Simulation summary

The point defect Li_Mg in MgCaSe2 [R-3m] was studied in HSE06 (remark: further charges may be stable), where its acceptor level (0/1-) above E_v equals 0.04 eV and its acceptor level (0/1-) below E_c equals 3.33 eV.
Interstitial S in TiS2 [R-3m] was studied in r²SCAN+rVV10 with HSE06 band edges, where its transition level (2+/0) above E_v equals 0.38 eV and its transition level (2+/0) below E_c equals 0.28 eV.